We ran RPBE on rescaled r2SCAN geometries on Cl trapped at a vacancy of N in WN in Pm-3m (remark: not checked against measurements; the lowest interstitial has a host atom off its site, which may take a high barrier to reach; in the undisturbed crystal it would dissolve less, bind to vacancies much more strongly and perhaps move faster) and found that its log10 of the vacancy-to-host-atom ratio at which half of the chlorine is trapped at 100 °C is -42.1, its log10 of the vacancy-to-host-atom ratio at which half of the chlorine is trapped at 400 °C is -23.1 and its log10 of the vacancy-to-host-atom ratio at which half of the chlorine is trapped at 800 °C is -14.2.
When Cl trapped at a vacancy of Zr in hexagonal zirconium boride ZrB₂ in P6/mmm is calculated with r2SCAN (remark: not checked against measurements), the log10 of the vacancy-to-host-atom ratio at which half of the chlorine is trapped at 100 °C is -98.7, the log10 of the vacancy-to-host-atom ratio at which half of the chlorine is trapped at 400 °C is -55.4 and the log10 of the vacancy-to-host-atom ratio at which half of the chlorine is trapped at 800 °C is -35.3.